{"formula": "RuCo2Ni3Al6 intermetallic", "sg": "I4mm, No. 107", "case": "V_Co^0 center (14-fold site), pure-element reservoirs, 24-atom supercell", "xc": "r2SCAN", "formation energy E_f [eV]": 0.98}
{"formula": "Sc2Zr2Ag intermetallic", "sg": "I4/mmm, No. 139", "case": "(110) surface plane, 9.0-Å-thick slab", "xc": "r²SCAN+D3(BJ)", "electronic density of states near the Fermi level (within about 0.2 eV) [states/eV per atom]": 1.347}
{"formula": "tungsten molybdenum germanide (WMo2Ge6)", "sg": "Immm, No. 71", "case": "(010) surface plane, 4.1-Å-thick slab", "xc": "PBEsol", "electronic density of states near the Fermi level (within about 0.2 eV) [states/eV per atom]": 1.277}
{"formula": "Mg1 Pb3 S2 Se2(11-20) surface", "sg": "R3m, No. 160", "case": "4.1-Å-thick slab", "xc": "PBEsol", "electron affinity χ [eV]": 2.97}
{"formula": "ScRu2CoGa4 intermetallic", "sg": "R-3m, No. 166", "case": "(11-20) surface plane, 6.4-Å-thick slab", "xc": "r²SCAN+rVV10", "electronic density of states near the Fermi level (within about 0.2 eV) [states/eV per atom]": 0.688}
{"formula": "yttrium cobalt silicide (YCo2Si2)", "sg": "I4/mmm, No. 139", "case": "Fe_Co center, Fe doping level: 10%", "xc": "HSE06", "electronic density of states near the Fermi level (within about 0.4 eV) [states/eV per atom]": 0.248}
{"formula": "scandium indium nitride (Sc2InN3)", "sg": "C2/c, No. 15", "case": "V_Sc^0 center (site 1 of 2), 36-atom supercell", "xc": "r2SCAN", "average outward relaxation of the first-neighbor shell around the defect [Å]": 0.147, "greatest distance moved by any host atom [Å]": 0.158}
{"formula": "Pd8Al7Ir intermetallic", "sg": "P1, No. 1", "case": "intermediate pair", "xc": "r2SCAN", "remark": "doubtful: the average over energy may be far from the value at the Fermi level itself, and can even change the other way", "electronic density of states near the Fermi level (within about 0.4 eV) [states/eV per atom]": 0.370}
{"formula": "B1 S2 Se3 Y6(010) surface", "sg": "C2/m, No. 12", "case": "17.6-Å-thick slab", "xc": "MACE-MPA-0 (machine-learned potential)", "surface formation energy [J m-2]": 0.82}
{"formula": "cobalt boride (Co2B)", "sg": "I4/mcm, No. 140", "case": "Al_B center, 1 of 8 replaced", "xc": "SOGGA11", "remark": "doubtful: it includes the strain energy of another functional's geometry", "substitutional energy [eV]": 1.03}
{"formula": "ordered BaAg2Sn0.5Ge1.5", "sg": "P-4m2, No. 115", "case": "V_Ag^0 center (site 2 of 3), 40-atom supercell", "xc": "rVV10", "electronic density of states near the Fermi level (within about 0.4 eV) [states/eV per atom]": 0.530}
{"formula": "magnesium ruthenium arsenide (MgRuAs)", "sg": "Pnma, No. 62", "xc": "r²SCAN-L", "electronic density of states near the Fermi level (within about 0.4 eV) [states/eV per atom]": 0.445}
{"formula": "cadmium chromium fluoride (CdCrF6)", "sg": "R-3, No. 148", "case": "H_i^0 center, 32-atom supercell", "xc": "PBEsol", "net spin magnetisation per cell [μB]": 9, "largest on-site spin moment [μB]": 1.942}
{"formula": "cadmium mercury sulfide (CdHg2S3)", "sg": "Imm2, No. 44", "case": "(100) surface plane, 12.4-Å-thick slab", "xc": "HSE06", "E_vac − E_VBM [eV]": 6.24}
{"formula": "rubidium silver indium chloride (RbAgInCl6)", "sg": "C2, No. 5", "xc": "PBEsol", "a [Å]": 6.943, "length of lattice vector b [Å]": 11.02, "cell length c [Å]": 7.213}
{"formula": "beryllium mercury telluride (Be3HgTe4)", "sg": "P-43m, No. 215", "xc": "HSE06", "heat of formation [eV per atom]": -0.38}
{"formula": "vanadium telluride (V3Te2)", "sg": "I4/mmm, No. 139", "case": "Vac_V^0 center (9-fold site), supercell of 25 atoms, under tellurium-rich conditions", "xc": "r2SCAN", "remark": "doubtful: it includes the strain energy of another functional's geometry", "formation energy E_f [eV]": 1.29}
{"formula": "ordered Ge1.5Si1.5C2", "sg": "C2, No. 5", "case": "Sb_Si center (site 3 of 3), 1 of 15 replaced", "xc": "r2SCAN", "a [Å]": 4.606, "length of lattice vector b [Å]": 24.30, "cell length c [Å]": 3.228, "average distance from the impurity site to the 2 nearest atoms [Å]": 2.167, "ΔV/V (per-atom volumes) [%]": 1.252}
{"formula": "PtZn7Ag intermetallic", "sg": "Fmm2, No. 42", "xc": "r2SCAN", "V/N [A^3/atom]": 14.4}
{"formula": "chromium tantalum niobium carbide (Cr3Ta2NbC6)", "sg": "P3m1, No. 156", "case": "P_C center (site 5 of 6), 1 of 24 replaced", "xc": "HSE06", "net spin magnetisation per cell [μB]": 22.87, "largest on-site spin moment [μB]": 2.305}
{"formula": "Mg12CSe11", "sg": "Cc", "case": "middle pair", "xc": "r2SCAN", "net spin magnetisation per cell [μB]": 4, "largest on-site spin moment [μB]": 1.217}
{"formula": "Pb3O4", "sg": "Pbam", "xc": "HSE06", "a [Å]": 7.144, "length of lattice vector b [Å]": 9.944, "cell length c [Å]": 3.438, "density [g/cm^3]": 9.321, "mean nearest-neighbor separation [Å]": 2.204, "shortest interatomic contact [Å]": 2.143, "experiment": "Pb3O4 (minium, P42/mbc): density = 9.1 g/cm³ (given as specific gravity)"}
{"formula": "D022 VAl3(100) surface", "case": "7.5-Å-thick slab", "xc": "r2SCAN", "electronic density of states near the Fermi level (within about 0.2 eV) [states/eV per atom]": 0.459, "spin polarization ratio near the Fermi energy [%]": -27.44, "largest on-site spin moment [μB]": 1.573}
{"formula": "Ru2Co3NiAl6", "sg": "Pmmm", "case": "neutral Al-on-Co antisite (site 1 of 2), 24-atom cell", "xc": "PBEsol+DMFT", "largest lasting magnetic moment of any d shell in the paramagnetic regime [μB]": 0.297, "largest instantaneous d-shell magnetic moment [μB]": 1.349}